DFT results

According to GGA-PBE, La2FeAlO6 [P4/mmm] (at 5 GPa) has an a of 3.794 angstrom, a lattice constant c of 7.653 angstrom, a density of 6.883 g/cm^3, a mean distance to the closest neighbouring atom of 2.049 angstrom, a distance from lanthanum to the closest atom in its first coordination shell of 2.683 angstrom and a maximum first-shell La–neighbour separation r_max of 2.696 angstrom.
At the GGA-PBEsol level, cubic perovskite SrTiO3 shows a calculated Eg of 1.8 eV. Experiment gives it a band gap of 3.2 eV (bulk).
According to GGA-PBEsol, RhCo [Fd-3m, no. 227] (remark: doubtful: it includes the strain energy of another functional's geometry) has an energy difference ΔE with respect to the R-3m ordered configuration of -4.493 meV/atom.
At the GGA-PBEsol level, Ca2ScNbO6 [Pmm2, no. 25] shows a relative permittivity εr (electronic contribution, averaged over directions) of 4.640, a long-wavelength refractive index n∞ averaged over polarisation directions of 2.154 and a lowest Γ-point phonon frequency excluding acoustic modes (imaginary reported as negative) of 16.36 cm^-1.